DFT results

Within HSE06 ΔSCF on r²SCAN+rVV10 geometries, a surface Hf atom (bonded to 6 O, and to O of the adsorbate; 1.6 Å below the adsorbate-free surface's top heavy atom; one of 2 alike) beside the adsorbed product of the step O-H* + Ti(OiPr)4 → O-Ti(OiPr)3* + iPrOH on hydroxylated (-111) surface of monoclinic HfO2 with 2.3 terminal and 2.3 bridging OH groups per nm² (at a coverage of 0.76/nm²) (remark: its lab check passed, but had no case like this; the product may have lower forms; less sure for a transition metal in a compound) is found to have a Hf 4f7/2 binding energy shift relative to the substrate peak of 0.13 eV.

A surface Si atom (bonded to 3 Co and Si, and to Cl and W of the adsorbate; 0.1 Å above the adsorbate-free surface's top heavy atom) beside reacted WCl5 (split into Cl2W (on Co and Si), 2 × Cl (on Si) and Cl (on Co and Si)) on CoSi2(111) (bare, Si-Co-Si termination) (at a coverage of 0.91/nm²) was studied in r²SCAN on r²SCAN+rVV10 geometries (remark: other products may be lower), where its ground-state q_Bader(Si) equals 0.79 e and its final-state partial charge on Si from Bader analysis, including the charge of the core hole equals -0.11 e.

polar Pca2₁ ZrO2 with cation-site fractions of 6.25% Y and 6.25% Ta ((001) thin film under 0% biaxial strain, one quasirandom Zr28Y2Ta2O64 supercell) was studied in r²SCAN+rVV10 (remark: not checked against measurements), where its a-axis lattice constant equals 5.274 Å, its lattice parameter b equals 5.069 Å and its unit-cell dimension along the c axis equals 5.091 Å.

An O atom (bonded to 3 In and 1 Zn; 2.76 Å from the defect) at interstitial H (charge +1; as a hydroxyl; nearest metals Zn at 2.4 Å, In at 2.7 Å, In at 2.9 Å, In at 2.9 Å and In at 2.9 Å) in amorphous oxide with a metal composition of In:Ga:Zn = 5:1:3 was studied in HSE06 on r²SCAN geometries (remark: such values missed their lab check; a learned potential made the glass; includes a lasting rearrangement of the glass), where its ¹⁷O quadrupole coupling constant (C_Q) equals 3.37 MHz.

gaseous SnO2 (name: tin dioxide) was studied in ωB97X-D3(BJ), where its distance between the central Sn atom and a coordinating O atom equals 1.794 Å and its O–Sn–O angle equals 180 °.

the gas-phase reaction ZrCl3(NH2) → ZrCl3 + NH2 was studied in a collision-limit estimate on ωB97M-V//PBE0-D3(BJ) (remark: not checked against measurements), where its log10 k_∞ (s⁻¹), upper bound, 200 °C equals -28.6, its log10 k_∞ (s⁻¹), upper bound, 300 °C equals -20.7 and its log10 k_∞ (s⁻¹), upper bound, 400 °C equals -15.2.

Within rev-vdW-DF2 on r²SCAN+rVV10 geometries, single Ag adatom on a free-standing pristine InSe monolayer (remark: the same calculation in r2SCAN+rVV10 missed its lab check; may not be converged) is found to have an E_sheet + E_free atom − E_sheet+atom at the most stable site of 0.86 eV and a transition-state energy for penetration relative to the free atom of -0.03 eV.

An Al atom (in C9H23Al2O2; bonded to 2 O and 2 C) of the adsorbed product of the step O-SiMe3* + [AlMe2(OiPr)]2 → O-Al2Me3(OiPr)2* + SiMe4 (earlier: SiMe3(NMe2) binds at O-H and loses NMe2 as HNMe2) on low-cristobalite SiO2 (101) facet terminated by single silanols at 4.9/nm² (at a coverage of 0.61/nm²) was studied in HSE06 ΔSCF on r²SCAN+rVV10 geometries (remark: not checked against measurements; the product may have lower forms), where its core-level Al 2p3/2 binding-energy shift (relative to Al bonded to 2 O and 2 C in gaseous [AlMe2(OiPr)]2) equals 0.22 eV.

An In atom (bonded to 5 O; 3.14 Å from the defect) at interstitial H (charge -1; as a hydroxyl; nearest metals Ga at 2.4 Å, Zn at 2.7 Å, Ga at 2.9 Å, In at 3.1 Å and In at 3.2 Å) in amorphous oxide with a metal composition of In:Ga:Zn = 1:3:2 was studied in DFT-r2SCAN (remark: not checked against measurements; a learned potential made the glass; metals trap two of the electrons, and in HSE06 such forms are almost never as stable as charge +1; includes a lasting rearrangement of the glass; without the cell's charged background, about 0.2 eV higher per unit of positive charge; with the core hole its sign may differ), where its initial-state In 1s core-level shift (CLS) from the mean In binding energy in the defect-free film equals 0.36 eV and its initial-state contribution to the In 1s binding energy shift, referenced to the same atom with no defect present equals 0.13 eV.

gaseous Cl2O⁺ (doublet, cation of: dichlorine monoxide) was studied in ωB97X-D3(BJ), where its zero-point energy equals 0.112 eV.

Within LDA on PBEsol geometries, randomly distributed O interstitials in W [Im-3m] (c = 3.0/100 per lattice site) is found to have a density of states at the Fermi level of 0.48 states/(eV atom).

Within RPBE//rev-vdW-DF2, CH3C(N)NH2 on the (0001) surface of cobalt (remark: the same calculation in rev-vdW-DF2 missed its lab check) is found to have a ΔE_f (vs. CH4(g), NH3(g), H2(g)) of 2.63 eV.

Within HSE06 on r²SCAN+rVV10 geometries, monoclinic (P21/c) ZrO2 with Gd on 6.25% of the cation sites and compensating vacancies on 1.56% of the O sites (clamped to the polar phase's (001) plane at -1% biaxial strain, in its own lowest orientation, one quasi-random Zr30Gd2O63 cell) (remark: not checked against measurements; 4f levels left out) is found to have a calculated VBM–CBM gap (counting any defect levels) of 5.2 eV.

Within r²SCAN+rVV10, vacancy-compensated Al-doped Pca2₁ Hf0.75Zr0.25O2, Al on 12.5% of cation sites and vacancies on 3.12% of O sites (fully relaxed Hf21Zr7Al4O62 supercell, one special quasi-random structure) is found to have a CN_eff(Al) of 5.0, an average bond length of Al of 1.886 Å, a CN_eff(Hf) of 6.2, an average bond length of Hf of 2.108 Å, a CN_eff(Zr) of 6.5 and an average bond length of Zr of 2.140 Å.

Within DFT-r2SCAN, an O atom (bonded to 1 Ga and 3 Zn at 1.93 to 2.05 Å) in amorphous oxide with a metal composition of In:Ga:Zn = 1:3:6 (quenched sample no. 3, free of defects) (remark: such values missed their lab check; a learned potential made the glass) is found to have a ¹⁷O quadrupole coupling constant (C_Q) of 2.57 MHz and an asymmetry parameter η of the electric field gradient tensor of 0.80.

the isolated neutral B–Ga diatomic system (lowest-energy state found, with respect to the isolated atoms) was studied in scalar-relativistic ωB97M-V (remark: not checked against measurements), where its interatomic potential energy U(r) at r = 0.1 Å equals 10849.0 eV, its interatomic potential energy U(r) at r = 0.125 Å equals 7529.3 eV, its interatomic potential energy U(r) at r = 0.15 Å equals 5449.9 eV, its interatomic potential energy U(r) at r = 0.2 Å equals 3091.7 eV, its interatomic potential energy U(r) at r = 0.25 Å equals 1907.7 eV and its interatomic potential energy U(r) at r = 0.3 Å equals 1264.3 eV.